First-principles data

According to r²SCAN+rVV10, ZnBe3Se4 (Pmn2_1, orthorhombic) has a magnetic moment per atom of 0.0 Bohr magnetons per atom. According to r²SCAN, Ba7Co2O10 (I4/mmm) has a magnetic moment per atom of 0.0 Bohr magnetons per atom. According to r²SCAN, RbNa2FeO2 (I4/mmm, tetragonal) has a magnetic moment per atom of 0.0 Bohr magnetons per atom. According to GGA-PBE, BaZnF4 (I4/mcm, tetragonal) has a magnetic moment per atom of 0.0 Bohr magnetons per atom. According to GGA-PBE, GdLu3S6 (P21/m) has a magnetic moment per atom of 0.0 Bohr magnetons per atom. According to r²SCAN, Hf8Fe11Co4Zn (Pmm2, orthorhombic) has a magnetic moment per atom of 1.0 Bohr magnetons per atom. According to r²SCAN+rVV10, MgAl2S4 (Pmn2_1, orthorhombic) has a magnetic moment per atom of 0.0 Bohr magnetons per atom. At the HSE level, CaB4O7 (Pmn21) shows a magnetic moment per atom of 0.0 Bohr magnetons per atom. At the vdW-DF3-opt2 level, Rb3AuSn2O3 (P-3m1) shows a magnetic moment per atom of 0.0 Bohr magnetons per atom. According to r²SCAN, YPdAgGe2 (I-4m2, tetragonal) has a magnetic moment per atom of 0.0 Bohr magnetons per atom. At the r²SCAN+U level, Li3Fe3Mo2O12 (I-4m2, tetragonal) (remark: the magnetic order is undecided) shows a magnetic moment per atom of 0.2 Bohr magnetons per atom. At the r²SCAN+U level, K3CrO4 (Pnma) (remark: the magnetic order is undecided) shows a magnetic moment per atom of 0.0 Bohr magnetons per atom. According to r²SCAN, Ta2O4TeI (Cm, monoclinic) has a magnetic moment per atom of 0.0 Bohr magnetons per atom. According to r²SCAN, RbLuO2 (R-3m, rhombohedral) has a magnetic moment per atom of 0.0 Bohr magnetons per atom. According to r²SCAN+rVV10, Y3Ag3Sn2Se8 (R-3m) has a magnetic moment per atom of 0.0 Bohr magnetons per atom. According to r²SCAN, HgIr2S4 (Fd-3m, cubic) has a magnetic moment per atom of 0.0 Bohr magnetons per atom. At the r²SCAN0 level, HeCs2SiF6 (I4/mmm, tetragonal) shows a magnetic moment per atom of 0.0 Bohr magnetons per atom. According to r²SCAN, InVO4-III has a magnetic moment per atom of 0.0 Bohr magnetons per atom. According to r²SCAN, MnTiO4 (I41md) has a magnetic moment per atom of 0.0 Bohr magnetons per atom. At the PBE+D3 level, SiTe4 (R-3m) shows a magnetic moment per atom of 0.0 Bohr magnetons per atom. According to HSEsol, Na2Be2AsP (Pmma) has a magnetic moment per atom of 0.0 Bohr magnetons per atom. At the GGA-PBE level, RbCaI3 (Pnma, orthorhombic) shows a magnetic moment per atom of 0.0 Bohr magnetons per atom. At the r²SCAN level, CsLi3Cd2Se4 (I-4m2, tetragonal) shows a magnetic moment per atom of 0.0 Bohr magnetons per atom. According to r²SCAN, LaOs2Al2C (P4/mmm) has a magnetic moment per atom of 0.0 Bohr magnetons per atom. At the GGA-PBE level, BeF2 (I4_132, cubic) shows a magnetic moment per atom of 0.0 Bohr magnetons per atom. At the r²SCAN level, Gd6Ag2Au (P-62m) shows a magnetic moment per atom of 5.6 Bohr magnetons per atom. At the r²SCAN+U level, V2OF3 (P2_1, monoclinic) shows a magnetic moment per atom of 0.8 Bohr magnetons per atom. At the GGA-PBE level, LuAu (Cmcm) shows a magnetic moment per atom of 0.0 Bohr magnetons per atom. At the r²SCAN level, BaCd2(AsO4)2 (R-3, rhombohedral) shows a magnetic moment per atom of 0.0 Bohr magnetons per atom. At the r²SCAN+rVV10 level, YPaSe4 (P2/c, monoclinic) shows a magnetic moment per atom of 0.0 Bohr magnetons per atom. At the r²SCAN level, NaMn2SbTe (I4mm) shows a magnetic moment per atom of 0.0 Bohr magnetons per atom. At the r²SCAN+rVV10 level, SnCl2 (P2_1/c, monoclinic) shows a magnetic moment per atom of 0.0 Bohr magnetons per atom.